Computed values

With PBEsol ΔSCF on r2SCAN+rVV10 geometries, we obtain for a surface Al atom (bonded to 4 N; 0.1 Å above the adsorbate-free surface's top heavy atom) beside reacted F2 (split into 2 × F (on Al)) on bare, unpassivated (10-10) AlN (surface coverage 1.08 nm⁻²) (remark: its lab check passed, but had no case like this; other products may be lower) a ΔBE(Al 2p3/2) vs. the substrate peak of 0.78 eV.

Calculations on an Al atom (in C2H6Al; bonded to 2 C, and to 2 O of the surface) of the adsorbed product of the step O-H* + AlMe3 → O-AlMe2* + CH4 on amorphous Al₂O₃ bearing 7.2 OH groups per square nanometer (surface coverage 0.90 nm⁻²) with r2SCAN ΔSCF on r2SCAN+rVV10 geometries (remark: not checked against measurements; one small patch, and a learned potential made the glass; the surface is metastable, as it has a lower form; the product may have lower forms) yield a core-level shift (CLS) of Al 2p3/2 relative to aluminum coordinated to 3 C in the free AlMe3 molecule of -0.73 eV, an initial-state part of the Al 2p3/2 shift relative to Al bonded to 3 C in gaseous AlMe3 of 0.18 eV and a core-hole screening contribution to the Al 2p3/2 BE shift, referenced to Al bonded to 3 C in gaseous Al(CH3)3 of -0.91 eV.

With PBEsol ΔSCF on r2SCAN+rVV10 geometries, we obtain for a surface Al atom (bonded to 6 Ru and 3 Al, and to C and 2 Co of the adsorbate; level with the adsorbate-free surface's top heavy atom) beside intact adsorbed dicobalt hexacarbonyl tert-butylacetylene on bare, unpassivated (110) RuAl (surface coverage 1.00 nm⁻²) (remark: its lab check passed, but had no case like this; partly dissociated, with a bond stretched by over 18%; at best metastable, as a reacted form is lower) a ΔBE(Al 2p3/2) vs. the substrate peak of 0.48 eV.